Computed values

Formula	Symmetry	Method	Ordinary index n_o at 589 nm (E ⊥ c)	Refractive index along the c axis at 589 nm
rhombohedral silver bismuth diselenide	R3̄m	r²SCAN shifted to the HSE06 gap	6.03	6.06